DFT results

tetragonal GeSiS4 (I-4) | PBE0@PBE | calculated lowest direct bandgap: 4.478 eV